First-principles data

crystal; symmetry; theory; remark; result
Mg2SnGe2O8; C2/m; r²SCAN; -; "hole mass (harmonic mean over directions) 2.916 m_e; highest zone-centre vibration of the computed cell 701.2 cm⁻¹"
Sc3AlO6; R-3; PBEsol; -; "hole mass (harmonic mean over directions) 1.982 m_e; shear modulus (Hill average) 90.58 GPa; Young's modulus (Hill average) 234.3 GPa; elastic constant C11 332.8 GPa; elastic constant C12 112.6 GPa"
lutetium dititanate; C2/m; TASK; doubtful; hole mass (harmonic mean over directions) 1.428 m_e
RbTlPb2Cl6; R3; TASK; -; hole mass (harmonic mean over directions) 0.472 m_e
CaSbO2Cl; P21/m; TASK; -; hole mass (harmonic mean over directions) 1.363 m_e
SnHfO3; Pm-3m; HSE06; -; hole mass (harmonic mean over directions) 0.409 m_e
BaSr4Te5; C2/m; PBEsol+D3; -; hole mass (harmonic mean over directions) 0.317 m_e
SrTiV2O8; P-3m1; r²SCAN; doubtful; hole mass (harmonic mean over directions) 2.081 m_e
La3O4I; P4/mmm; r²SCAN; doubtful; hole mass (harmonic mean over directions) 2.110 m_e
LiGaSi2O6; C222; PBEsol; -; hole mass (harmonic mean over directions) 2.514 m_e
Sc3GaAl2N6; P3m1; SCAN+rVV10; doubtful; hole mass (harmonic mean over directions) 0.870 m_e
Ba4Li3AgP4; Imm2; PBEsol; -; "hole mass (harmonic mean over directions) 0.310 m_e; shear modulus (Hill average) 32.21 GPa; Young's modulus (Hill average) 78.48 GPa; highest zone-centre vibration of the computed cell 377.4 cm⁻¹; energy of mixing from BaAgP and BaLiP in the P63/mmc structure -0.002 meV/atom; Poisson's ratio (Hill average) 0.218"
KLi2As; R-3m; r²SCAN; -; hole mass (harmonic mean over directions) 0.407 m_e
Sn2GeSe2S; Cm; HSE06; -; "hole mass (harmonic mean over directions) 0.187 m_e; energy of mixing from Sn2GeSe3 and Sn2GeS3 in the P3m1 structure 0.941 meV/atom"
NaGaBr3; C2/m; r²SCAN; doubtful; hole mass (harmonic mean over directions) 1.990 m_e
Ga2In5P7; Imm2; PBEsol; -; "hole mass (harmonic mean over directions) 0.159 m_e; shear modulus (Hill average) 36.55 GPa; Young's modulus (Hill average) 93.49 GPa; highest zone-centre vibration of the computed cell 356.2 cm⁻¹; Poisson's ratio (Hill average) 0.279; Vickers hardness (empirical estimate) 5.519 GPa"